Calculated properties

We ran DLPNO-CCSD(T)/CBS//B3LYP-D4 plus ωB97M-V/SMD solvation on the aqueous reaction H3PO4 + Si(SiH3)3(NHSiH3) → SiH3(NH2) + Si(SiH3)3(OP(O)(OH)2) (undissociated molecules at 1 mol/L in pure water, no explicit solvent) (remark: checked against only a few measurements) and found that its change in Gibbs energy on reaction at 25 °C is -24.9 kJ/mol.
We ran r2SCAN-D4/SMD//B3LYP-D4 on the aqueous reaction with reactants HBr and AlCl2(NH2)(H2O) and products NH3 and AlBrCl2(H2O) (undissociated solutes at 1 mol L⁻¹ in pure water, no explicit solvent molecules) (remark: checked against only a few measurements) and found that its change in Gibbs energy on reaction at 25 °C is 10.8 kJ/mol.
When the aqueous reaction with reactants SiF3(CH2CH3) and HF and products CH3(CH3) and SiF4 (undissociated solutes at 1 mol L⁻¹ in pure water, no explicit solvent molecules) is calculated with PBE0-D3(BJ)/SMD//B3LYP-D4 (remark: checked against only a few measurements; the continuum hydrates HF too weakly), the change in Gibbs energy on reaction at 25 °C is -95.3 kJ/mol.
We ran r2SCAN-D4/SMD//B3LYP-D4 on the aqueous reaction with reactants S(O)2(OH)(OOH) and GeH4 and products H2SO4 and GeH3(OH) (undissociated solutes at 1 mol L⁻¹ in pure water, no explicit solvent molecules) (remark: checked against only a few measurements) and found that its change in Gibbs energy on reaction at 25 °C is -365.7 kJ/mol.
We ran ωB97M-V/SMD//B3LYP-D4 on the aqueous reaction Si(CH3)2(OSiH3)(CH2CH3) + H2O → Si(OH)(CH3)2(CH2CH3) + SiH3(OH) (undissociated molecules at 1 mol/L in pure water, no explicit solvent) (remark: checked against only a few measurements) and found that its change in Gibbs energy on reaction at 25 °C is 8.2 kJ/mol and its electronic reaction energy ΔE is 22.7 kJ/mol.
We ran LC-ωPBE-D3(BJ)/SMD//B3LYP-D4 on the aqueous reaction H3PO4 + Al(OH)2(NHAlF(OH)(H2O))(H2O) → P(O)(OH)2(OAlF(OH)(H2O)) + Al(OH)2(NH2)(H2O) (undissociated molecules at 1 mol/L in pure water, no explicit solvent) (remark: checked against only a few measurements) and found that its change in Gibbs energy on reaction at 25 °C is -67.0 kJ/mol.
When the aqueous reaction with reactants HBr and Cd(OH)(TeH)(H2O)2 and products CdBr(OH)(H2O)2 and TeH2 (undissociated solutes at 1 mol L⁻¹ in pure water, no explicit solvent molecules) is calculated with r2SCAN-D4/SMD//B3LYP-D4 (remark: checked against only a few measurements), the change in Gibbs energy on reaction at 25 °C is -31.4 kJ/mol.
We ran PBE0-D3(BJ)/SMD//B3LYP-D4 on the aqueous process that converts HCl + Ga(OH)2(NHGaF2(H2O))(H2O) to Ga(OH)2(NH2)(H2O) + GaF2Cl(H2O) (undissociated solutes at 1 mol L⁻¹ in pure water, no explicit solvent molecules) (remark: checked against only a few measurements) and found that its change in Gibbs energy on reaction at 25 °C is -58.6 kJ/mol.
When the aqueous reaction H3PO4 + H8O13Si8 (SMILES O[Si]12O[SiH]3O[SiH]4O[SiH]5O[SiH](O3)O[SiH](O[SiH](O5)O[SiH](O4)O1)O2) → H2O + H9O16PSi8 (SMILES O=P(O)(O)O[Si]12O[SiH]3O[SiH]4O[SiH]5O[SiH](O3)O[SiH](O[SiH](O5)O[SiH](O4)O1)O2) (undissociated solutes at 1 mol L⁻¹ in pure water, no explicit solvent molecules) is calculated with ωB97M-V/C-PCM//B3LYP-D4 (remark: checked against only a few measurements), the change in Gibbs energy on reaction at 25 °C is 17.3 kJ/mol.
When the aqueous reaction SiF3(SiF3) + H2O → SiHF3 + SiF3(OH) (undissociated molecules at 1 mol/L in pure water, no explicit solvent) is calculated with PBE0-D3(BJ)/SMD//B3LYP-D4 (remark: checked against only a few measurements), the change in Gibbs energy on reaction at 25 °C is -138.2 kJ/mol.
When the aqueous reaction with reactants NH2OH and SiH(OH)(SiH3)2 and products Si(OH)(ONH2)(SiH3)2 and H2 (undissociated solutes at 1 mol L⁻¹ in pure water, no explicit solvent molecules) is calculated with ωB97M-V/C-PCM//B3LYP-D4 (remark: checked against only a few measurements), the change in Gibbs energy on reaction at 25 °C is -70.6 kJ/mol.
When the aqueous reaction with reactants HBr and Zn(OH)(SH)(H2O)2 and products H2S and ZnBr(OH)(H2O)2 (undissociated solutes at 1 mol L⁻¹ in pure water, no explicit solvent molecules) is calculated with r2SCAN-D4/SMD//B3LYP-D4 (remark: checked against only a few measurements), the change in Gibbs energy on reaction at 25 °C is -68.6 kJ/mol.